Simulation summary

orthorhombic Sr₂Ag₂InH₄ in Immm | r2SCAN meta-GGA | magnetic moment per atom: 0.05 μB per atom